First-principles data

single F-for-O substitution in an amorphous oxide with cation composition In:Ga:Zn = 10:1:1, site-averaged value / DFT-r2SCAN (remark: a learned potential made the glass; not checked against measurements; a lower hop is often missed; one hop doesn't show how mobile it is; the sites that gave a value needn't be typical) / lowest single-hop migration barrier of F, charge +1: 1.67 eV